Computed values

Formula	Space group	System	Method	Remark	Result	measured
MgFeGeO4	Pnma	-	r2SCAN	-	largest atomic spin magnetic moment 3.650 Bohr magnetons	-
Nb$_{3}$ZrO$_{8}$	No. 121	-	MACE-MPA-0 (machine-learned potential)	-	lowest optical-branch frequency at the BZ center (negative for an imaginary mode) -94.86 cm-1	-
ordered GaSe$_{0.5}$S$_{0.5}$	-	nanosheet	HSE06@PBE	doubtful	E$_{vac}$ − E$_{CBM}$ 3.54 eV	-
Pb$_{3}$ZrTi$_{2}$O$_{9}$	No. 25	(001) plane strained biaxially by +1.6%, remaining dimensions unchanged	PBEsol	-	theoretical lowest direct bandgap 2.351 eV	-
Ti3HfCN3	Amm2	+1.5% biaxial strain in the (100) plane	GFN1-xTB (tight binding)	-	cell volume per atom 9.9 Å³/atom	-
Zn4SSe2Te	Aem2	-	GLLB-SC	-	m$_{e}$* 0.13 m₀	-
HfSi$_{2}$C$_{3}$	No. 156	-	MACE-MPA-0 (machine-learned potential)	-	lowest optical-branch frequency at the BZ center (negative for an imaginary mode) -33.73 cm-1	-
InGaO$_{3}$	No. 8	-	PBEsol	-	minimum first-shell distance around In 2.006 angstrom; longest In–X distance (X = first-shell neighbor) 2.214 angstrom	-
CdSbSnCl	No. 59	-	PBEsol	-	density of states within about 0.2 eV of the Fermi energy 0.247 states/eV per atom	-
NbTiSi$_{4}$	No. 12	biaxially strained by -0.75% in the (001) plane	WC	-	density of states within about 0.4 eV of the Fermi energy 0.398 states/eV per atom	-
TaMo$_{3}$S$_{8}$	No. 187	biaxially strained by -1% in the (0001) plane	r²SCAN+D3(BJ)	-	theoretical E$_{gap}$ 0.00 eV	-
ordered Cd$_{0.25}$Zn$_{0.75}$S$_{0.75}$Se$_{0.25}$	No. 6	biaxially strained by +0.5% in the (001) plane	PBEsol	-	static dielectric constant 9.5	-
LiGaSSe	-	nanosheet	BLYP	doubtful	ionization potential (IP) 5.52 eV	-
Li6CoMnN4	I222	+1.5% biaxial strain in the (001) plane, other dimensions held	PBEsol	doubtful	mean distance to the closest neighbouring atom 1.971 angstrom; minimum first-shell distance around Li 2.034 angstrom; longest Li–X distance (X = first-shell neighbor) 2.439 angstrom	-
Ba2BiNbO6	P4/mmm	at 5 GPa	r2SCAN	-	lattice parameter along the a axis 4.244 angstrom; lattice constant c 8.467 angstrom; mass density 7.324 g/cm3; mean distance to the closest neighbouring atom 2.231 angstrom; minimum first-shell distance around Nb 1.911 angstrom; longest Nb–X distance (X = first-shell neighbor) 2.122 angstrom	-
NiCu	No. 129	-	optB88-vdW	-	total magnetic moment per atom 0.19 Bohr magnetons per atom	-
MoSi2-type AlAu$_{2}$	-	-	PBEsol	-	density of states within about 0.2 eV of the Fermi energy 0.239 states/eV per atom; mean carrier speed at the Fermi energy 11.41 10⁵ m/s; melting temperature T$_{m}$ 790.8 K	AlAu2 (phase not stated): melting point = 624 °C
ordered Ge$_{1.5}$Si$_{1.5}$N$_{4}$	No. 6	+0.5% [100] uniaxial strain	PBE	-	cell volume per atom 11.6 Å³/atom	-
ordered In$_{0.25}$Ga$_{0.5}$Al$_{0.25}$P	No. 8	-	PBE	-	lattice parameter along the a axis 13.17 angstrom; length of lattice vector b 3.966 angstrom; lattice constant c 6.891 angstrom; mass density 3.796 g/cm3; mean distance to the closest neighbouring atom 2.400 angstrom; lattice angle β of the conventional cell 99.95 deg	-
Ba2AgO6I	Fm-3m	-	PBEsol	-	K$_{0}$ 103 GPa	-
ordered ZnGe$_{0.5}$Si$_{0.5}$N$_{2}$	No. 7	-1.5% axial strain along [001] at fixed cross-section	PET-OMat-S (machine-learned potential)	-	strain energy 2.412 meV per atom; uniaxial normal stress (compression negative) -4.660 GPa	-
Ta$_{2}$NbPN$_{2}$	No. 6	-	PBEsol	-	cell volume per atom 13.1 Å³/atom	-
PtNi$_{3}$Si$_{4}$	No. 146	at a pressure of 6 GPa	PBEsol	-	density of states within about 0.2 eV of the Fermi energy 0.356 states/eV per atom	-
ordered In$_{0.5}$GaAl$_{0.5}$O$_{3}$	No. 146	-3% [11$\bar{2}$0] uniaxial strain	PBE	-	m$_{e}$* 0.25 m₀	-
GaBNSb	No. 160	-	PET-OMat-S (machine-learned potential)	doubtful: it includes the strain energy of another functional's geometry	ΔE$_{f}$ 0.08 eV per atom	-
Y$_{2}$SeTe$_{2}$	No. 187	-	GW (G0W0@PBE)	-	theoretical E$_{gap}$ 1.51 eV	-
GeSiO4	P63	-	PBEsol	-	theoretical E$_{gap}$ 4.33 eV	-
Y$_{2}$ScAlO$_{6}$	No. 187	at a pressure of 6 GPa	PBEsol	-	theoretical lowest direct bandgap 3.141 eV	-
Fe$_{5}$MnO$_{8}$	No. 216	-	SevenNet-l3i5 (machine-learned potential)	-	G$_{Hill}$ 41.74 GPa; isotropic Young's modulus in the Voigt–Reuss–Hill (VRH) scheme 110.3 GPa; c$_{11}$ 132.9 GPa; c$_{12}$ 87.80 GPa; c$_{44}$ 63.01 GPa; Poisson's ratio ν$_{H}$ in the Hill approximation 0.321	-
ScGa$_{2}$AlO$_{6}$	No. 146	46% unlike-species pairs, R3 ordering	SevenNet-l3i5 (machine-learned potential)	-	cell volume per atom 10.1 Å³/atom	-
K2PtCl6-type K$_{2}$TiCl$_{6}$	-	-	LAK	doubtful: it includes the strain energy of another functional's geometry	ΔE$_{f}$ -2.14 eV per atom	formation enthalpy = -1747 kJ/mol
Ru$_{3}$Ga	No. 225	-	PET-OMat-S (machine-learned potential)	-	cell volume per atom 14.2 Å³/atom	-